We ran DFT (r2SCAN) on amorphous Ir<sub>45</sub>Ta<sub>55</sub> with one Ta atom replaced by Al (avg. over sites) (remark: a learned potential made the glass) and found that its Bader charge of Al is 1.61 e, its volume enclosed by the zero-flux surfaces around Al is 7.0 Å^3, its m_Al is 0.0 Bohr magnetons and its distance from Al to its nearest neighbor is 2.55 angstrom.

When the etch step (*Si)2(*SiF)SiF → the surface without it + SiF2(g) (SiF2 leaving, with its neighbour's F) on Si(100)-(2×1) passivated with one F per dimer atom (two per dimer) (cell area 1.18 nm²) is calculated with rev-vdW-DF2//r²SCAN+rVV10 (remark: r2SCAN+rVV10 missed its lab check on barriers; for the first to leave a perfect terrace; the products lie above the transition state; the saddle covers only part of the step), the kinetic barrier is 1.83 eV.

When the gas-phase abstraction RhH(CO)4 + CH3 → Rh(CO)4 + CH4 is calculated with CCSD(T)//ωB97X-D3(BJ) (remark: the same calculation in ωB97M-V missed its lab check on transition metals' reaction enthalpies), the 298 K reaction enthalpy is -143.6 kJ/mol.

When V_O near an interface of HfO<sub>2</sub>/SiO<sub>2</sub>/Si(110) (1.5 Å into the amorphous HfO2 from interface 2, the first interface of SiO2 with HfO2, at a site bonded to 3 Hf, Fermi level at the VBM of Si, against O2 molecules) is calculated with HISS (remark: one site in one model; not checked against measurements), the E^f (q = +1) is 5.32 eV and the E^f (q = 0) is 6.28 eV.

When the gas-phase dissociative electron attachment e⁻ + Me2NNH2 → CH3N(CH2)NH2 + H⁻ (parent molecule: 1,1-dimethylhydrazine) is calculated with CCSD(T)//ωB97X-D3(BJ) (remark: not checked against measurements), the thermodynamic threshold (T = 0 K) is 3.24 eV.

We ran DFT (r2SCAN) on an O atom (bonded to 3 In and 1 Zn; 2.91 Å from the defect) at an O vacancy holding one H (charge -1; as H on metal; the missing O was bonded to 3 In and 1 Ga; nearest metals Zn at 1.4 Å, In at 1.8 Å, In at 2.3 Å, Ga at 3.0 Å and Ga at 3.5 Å) in a-InGaZnO<sub>4</sub> at a low density of 5.53 g/cm³ (remark: not checked against measurements; a learned potential made the glass; metals trap two of the electrons, and in HSE06 such forms are almost never as stable as charge +1; includes a lasting rearrangement of the glass; without the cell's charged background, about 0.2 eV higher per unit of positive charge; with the core hole its sign may differ) and found that its initial-state O 1s core-level binding energy shift relative to the O average in the defect-free film is 0.23 eV and its initial-state contribution to the O 1s binding energy shift, referenced to the same atom with no defect present is 0.26 eV.

We ran hybrid DFT (HSE06) on Cl substituting for S in an isolated 2H-MoS<sub>2</sub> monolayer biaxially stretched by 4% (remark: such sites, shapes and spins missed their lab check) and found that its total spin magnetization for charge state +1 is 0.0 Bohr magnetons, its d<sub>min</sub>(Cl–Mo) in charge state +1 is 2.49 angstrom, its net atomic charge of Cl from Bader analysis, charge state +1 is -0.52 e, its total spin magnetization for charge state 0 is 1 Bohr magnetons, its d<sub>min</sub>(Cl–Mo) in charge state 0 is 2.50 angstrom and its net atomic charge of Cl from Bader analysis, charge state 0 is -0.54 e.

We ran harmonic transition-state theory on rev-vdW-DF2 on CH<sub>2</sub>CHCCH* → CH<sub>2</sub>CHCC* + H* on Mo(321) (remark: this method missed its lab check on barriers) and found that its log10(k<sub>1</sub>/s⁻¹), forward step, T = 200 °C is 5.1, its log10(k<sub>1</sub>/s⁻¹), forward step, T = 300 °C is 6.6, its log10(k<sub>1</sub>/s⁻¹), forward step, T = 400 °C is 7.6, its common logarithm of the rate constant of the back reaction in s⁻¹ per site, at 300 °C and unit coverages is 4.6 and its log10 γ at 300 °C, γ = reaction probability per gas-surface collision is 0.0.

When Br atom transfer from adsorbed SiBr<sub>3</sub>Cl to the Si-terminated TaSi<sub>2</sub>(10-12) surface, leaving SiBr<sub>2</sub>Cl* is calculated with RPBE//rev-vdW-DF2, the transition-state energy referenced to the vapour-phase reactant is 0.85 eV.

We ran r²SCAN on r²SCAN+rVV10 geometries on the reaction Si-C + H2 → Si-H + H-C of one molecule with one Si-C bond in hydrogenated amorphous silicon carbonitride (SiCN:H) with 39% H (modelled as Si36N22C28H54) (at one 1.89 Å bond picked as typical, with the attacked Si bonded to 1 N and 3 C, and the leaving C to 4 Si at angles of 89°, 104° and 132° to the bond) (remark: not checked against measurements; the glass is a bond-switching model) and found that its relative energy ΔE of the reactant complex (free gas + empty glass = 0) is 0.18 eV.

We ran DFT (r2SCAN) on an O atom (neighbours Ga at 1.90 Å (which has 4 O), Zn at 2.11 Å (4 O), In at 2.25 Å (5 O), In at 2.26 Å (6 O); 2.52 Å from the defect) at an O vacancy holding one H (charge -1; as H on metal; the missing O was bonded to 2 In, 1 Ga and 1 Zn; nearest metals Zn at 1.9 Å, Ga at 2.0 Å, In at 2.1 Å, In at 2.4 Å and Ga at 3.4 Å) in amorphous multicomponent oxide with In, Ga and Zn cations in a mole ratio of 3:1:2 (remark: such values missed their lab check; a learned potential made the glass; it may ionize in a larger cell; metals trap two of the electrons, and in HSE06 such forms are almost never as stable as charge +1) and found that its C_Q(¹⁷O) is 1.42 MHz and its η<sub>Q</sub> is 0.83.

We ran DFT (PBEsol) on C substituting for Si at the Σ5 (310)[001] symmetric tilt grain boundary in fluorite CoSi2 (one solute atom per 0.89 nm²) (remark: not checked against measurements) and found that its impurity segregation energy at the most favourable site with respect to a substitutional lattice site in bulk CoSi<sub>2</sub> (negative = exothermic) is -1.83 eV.

When the reaction Al(Me-amd)(CH3)2* → Al(Me-amd)(CH3)* + CH3* on Co(0001) (Me-amd: N,N'-dimethylacetamidinate) is calculated with optB88-vdW//rev-vdW-DF2 (remark: the same calculation in rev-vdW-DF2 missed its lab check; an earlier saddle may be higher; only an estimate, as no saddle converged), the E<sub>a</sub> from the adsorbed reactant is 0.56 eV and the transition-state energy referenced to the vapour-phase reactant is -1.18 eV.

We ran PBEsol on r²SCAN+rVV10 geometries on an isolated slab with 5 metal-atom layers built from bulk ferroelectric Pca21 HfO<sub>2</sub> in the (111) orientation (polarization along c, 1 NH<sub>2</sub>⁻ adsorbed on the positive surface and 1 H⁺ on the negative surface per 45 Å² cell) (remark: not checked against measurements; sensitive to the arrangement of H) and found that its vacuum level offset ΔE<sub>vac</sub> (positive polar face minus negative polar face) is 0.12 eV.

When the gas-phase dissociation AsH2(NEt2) → AsH(NEt2) + H is calculated with ωB97M-V//ωB97X-D3(BJ) (remark: not checked against measurements), the BDE at 0 K is 2.79 eV.

We ran HSE06-D3(BJ)//r²SCAN+rVV10 on MoCl5 adsorbed on a full inhibitor layer of acetic acid (bound by AcOH + OH* → C2H3O2* + H2O; 5.6 per nm²) on Cu<sub>2</sub>O(100) with 5.6 bridging OH/nm² (model of native copper oxide) (supercell area of 1.43 nm²) (remark: not checked against measurements; its electronic state is in doubt) and found that its molecular adsorption energy (negative if bound) is -0.76 eV.

When polar orthorhombic Hf<sub>0.5</sub>Zr<sub>0.5</sub>O<sub>2</sub> containing Ge on 6.25% of cation sites and uncompensated V_O on 1.56% of O sites (no applied stress, Hf<sub>15</sub>Zr<sub>15</sub>Ge<sub>2</sub>O<sub>63</sub> quasirandom supercell (one configuration), homogeneous reversal via polar-spacer layer interchange) is calculated with DFT (PBEsol) (remark: the same calculation in r2SCAN+rVV10 missed its lab check; another path to the same state is lower; real films switch at far lower fields), the intrinsic E<sub>c</sub> from the steepest slope of the path (forward) is 13.8 MV/cm and the E<sub>c</sub>,int from the path's maximum slope, backward direction is 14.4 MV/cm.

When ZB Al<sub>0.67</sub>Sc<sub>0.33</sub>N containing 12.5% yttrium (cation basis) (no applied stress, one SQS realization with cell contents Al<sub>26</sub>Sc<sub>16</sub>Y<sub>6</sub>N<sub>48</sub>) is calculated with r²SCAN+rVV10 (remark: not checked against measurements), the ΔE relative to wurtzite is 149.5 meV per formula unit.

We ran ωB97M-V without VV10//ωB97X-D3(BJ) on gaseous MoF2(NH2) (name: amidodifluoromolybdenum) (remark: not checked against measurements) and found that its isotropic static electronic polarizability is 7.15 Å^3.

We ran r²SCAN-D4//PBE0-D3(BJ) on the gas-phase reaction SnH3(OMe) → SnH2(OMe) + H and found that its reaction enthalpy for bond cleavage at 298 K is 294.9 kJ/mol.

We ran RPBE//rev-vdW-DF2 on the reaction RuOF4(g) + 3 CH3OH(g) → Ru(s) + 2 CF2O(g) + CO2(g) + 6 H2(g) (remark: this method missed its lab check, putting depositions too far uphill) and found that its reaction energy from total electronic energies is -0.45 eV, its thermodynamic driving force as ΔG of reaction at 200 °C, each gas at 1 bar is -4.24 eV, its thermodynamic driving force as ΔG of reaction at 300 °C, each gas at 1 bar is -4.79 eV and its thermodynamic driving force as ΔG of reaction at 400 °C, each gas at 1 bar is -5.35 eV.

We ran ωB97M-V/SMD//B3LYP-D4 on acid hydrolysis of the Ge–Si bond in the SiGe cluster model GeH<sub>2</sub>(SiH<sub>3</sub>)-SiH<sub>3</sub> by aqueous H<sub>3</sub>O⁺ (adduct-free direct pathway, 1 M etchant, 3 added explicit waters) (remark: this method missed its lab check; ωB97M-V's barriers for Ge and SiGe are far above those from measured etch rates) and found that its gas-phase electronic term ΔE‡_gas of the Gibbs energy of activation at 25 °C is 135.1 kJ/mol, its implicit-solvent correction to the activation free energy at 25 °C is 17.8 kJ/mol, its zero-point energy contribution to the Gibbs free energy of activation at 25 °C is -2.3 kJ/mol, its thermal enthalpy component of the free energy barrier at 25 °C is -1.5 kJ/mol and its entropy term (-TΔS) of the free energy barrier at 25 °C is 55.8 kJ/mol.

When the gas-phase ligand-exchange reaction HfCl<sub>4</sub> + SiH(CH<sub>3</sub>)<sub>3</sub> → HfHCl<sub>3</sub> + SiCl(CH<sub>3</sub>)<sub>3</sub> is calculated with PBE0-D3(BJ)//ωB97X-D3(BJ) (remark: not checked against measurements), the 298 K reaction enthalpy is 84.5 kJ/mol.

We ran PBEsol on HSE06 geometries on B on Al's site in wurtzite AlN in P63mc (charge +1, spin 1/2, about Cs symmetry, nucleus: Al with 4 N at 1.88 to 1.90 Å, 4.62 Å from the atom with the most spin, mean of 2 alike) (remark: the isotropic part lacks core polarization) and found that its a<sub>iso</sub>(²⁷Al) is 3.50 MHz and its ²⁷Al dipolar hyperfine coupling b (A<sub>∥</sub> = a<sub>iso</sub> + 2b) is 1.39 MHz.